DFT results

molybdenum phosphide (MoP) in P-6m2, vacancy-assisted iridium migration, on Mo's site, paired with a vacancy of Mo / PBEsol on r²SCAN geometries (remark: not checked against measurements; a structure wasn't relaxed in its final electronic state; a saddle isn't fully relaxed; an upper bound; activation energies built on it missed their lab check) / migration energy in the (001) plane 4.07 eV / upper bound on the migration barrier for three-dimensional diffusion 5.76 eV / E_saddle,max (solute hops) − E_min (solute–vacancy pair) 1.68 eV
ruthenium silicide (RuSi) in Pm-3m, vacancy-assisted nickel migration, on Si's site, paired with a vacancy of Si / PBEsol on r²SCAN geometries (remark: not checked against measurements; activation energies built on it missed their lab check) / E_m (3D) 2.99 eV / E_saddle,max (solute hops) − E_min (solute–vacancy pair) 2.99 eV
zirconium carbide (ZrC) in Fm-3m, vacancy-assisted indium migration, on Zr's site, paired with a vacancy of Zr / DFT (r2SCAN) (remark: not checked against measurements; a lower path may be missing; activation energies built on it missed their lab check) / E_m (3D) 5.10 eV / E_saddle,max (solute hops) − E_min (solute–vacancy pair) 4.70 eV
niobium nitride (NbN) in P-6m2, vacancy-assisted tin migration, on N's site, paired with a vacancy of N / DFT (r2SCAN) (remark: not checked against measurements; an upper bound; activation energies built on it missed their lab check) / migration energy in the (001) plane 4.12 eV / upper bound on the migration barrier for three-dimensional diffusion 4.93 eV / E_saddle,max (solute hops) − E_min (solute–vacancy pair) 3.11 eV
diffusion of the pair of substitutional Ti and a vacancy on Si sites in bulk C11b MoSi2 / RPBE (remark: not checked against measurements) / migration energy (E_m) 1.05 eV
tantalum nitride (Ta2N) in P-31m, iron hopping between interstitial positions / PBEsol on r²SCAN geometries (remark: not checked against measurements) / migration energy in the (001) plane 1.59 eV / upper bound on the migration barrier for three-dimensional diffusion 2.08 eV / formation energy of the highest transition state for Fe migration, referenced to bulk Fe 5.77 eV
diffusion of the interstitial H along the Σ11 (113)[1-10] symmetric tilt grain boundary in L12 Al3Sc / DFT (r2SCAN) (remark: not checked against measurements) / migration barrier E_m, [1-10] direction 0.65 eV / migration barrier E_m, [33-2] direction 0.88 eV / lowest-direction migration energy relative to bulk 0.49 eV / migration barrier in the easiest direction minus the bulk's, plus the segregation energy -0.31 eV
titanium tantalum nitride (TiTaN2) in I4_1/amd, indium hopping between interstitial positions, an ordered alloy / optB86b-vdW on r²SCAN geometries (remark: not checked against measurements) / activation energy for migration in the [100] direction 1.78 eV / E_m (3D) 2.30 eV / formation energy of the highest transition state for In migration, referenced to bulk In 14.41 eV / energy of the true interstitial relative to the lowest-energy configuration, in which it occupies a host site 0.33 eV / migration barrier for purely interstitial diffusion, without occupying a host lattice site 1.84 eV
diffusion of the Si self-interstitial along the Σ5 (310)[001] symmetric tilt grain boundary in fluorite CoSi2 / DFT-PBEsol (remark: not checked against measurements; the defect's lowest form includes an antisite, and might come apart; may depend on the cell's width) / migration barrier E_m, [1-30] direction 2.26 eV
nickel silicide (Ni3Si) in Pm-3m, aluminum hopping between interstitial positions / optB86b-vdW on r²SCAN geometries (remark: not checked against measurements; a lower, disordered structure isn't counted) / migration energy in the (100) plane 0.99 eV / E_m (3D) 1.17 eV / formation energy of the highest transition state for Al migration, referenced to bulk Al 3.63 eV
tantalum nitride (TaN) in P-6m2, platinum hopping between interstitial positions / RPBE on r²SCAN geometries (remark: not checked against measurements; a lower path may be missing) / migration energy in the (001) plane 2.66 eV / upper bound on the migration barrier for three-dimensional diffusion 4.19 eV / formation energy of the highest transition state for Pt migration, referenced to bulk Pt 13.93 eV / migration barrier for purely interstitial diffusion, without occupying a host lattice site 1.33 eV
palladium silicide (Pd2Si) in P-62m, beryllium hopping between interstitial positions / PBEsol on r²SCAN geometries (remark: not checked against measurements) / E_m (3D) 1.77 eV / formation energy of the highest transition state for Be migration, referenced to bulk Be 1.68 eV
niobium nitride (Nb4N3) in I4/mmm, vacancy-assisted lithium migration, on Nb's site, paired with a vacancy of Nb / RPBE on r²SCAN geometries (remark: not checked against measurements; activation energies built on it missed their lab check) / migration energy in the (001) plane 3.29 eV / upper bound on the migration barrier for three-dimensional diffusion 4.00 eV / E_saddle,max (solute hops) − E_min (solute–vacancy pair) 1.42 eV
diffusion of the Si self-interstitial along the coincidence interface of Si-terminated NiSi2(111) with Ta-terminated WC-type TaN(0001), matched at 7:12 surface cells, rotated by 10.9°, TaN strained by -1% and -1% / RPBE (remark: the same calculation in r2SCAN missed its lab check; an idealized interface; a path might leave an antisite behind) / migration barrier E_m, [-101] direction 1.57 eV / migration barrier E_m, [1-21] direction 1.57 eV
TaB2 in P6/mmm, Pt migration by the vacancy mechanism, on Ta's site, paired with a vacancy of Ta / RPBE on r²SCAN geometries (remark: not checked against measurements; activation energies built on it missed their lab check) / migration energy in the (001) plane 4.90 eV / upper bound on the migration barrier for three-dimensional diffusion 7.19 eV / E_saddle,max (solute hops) − E_min (solute–vacancy pair) 4.90 eV
migration of the complex of substitutional Zn and a vacancy on Ni sites along the Σ3 (112) symmetric tilt grain boundary about [1-10] in CsCl-structured NiAl / RPBE (remark: not checked against measurements; a path might leave an antisite behind; a lower path may exist) / migration barrier E_m, [1-10] direction 2.15 eV / migration barrier E_m, [11-1] direction 2.71 eV / lowest-direction migration energy relative to bulk -0.27 eV / migration barrier in the easiest direction minus the bulk's, plus the segregation energy -0.73 eV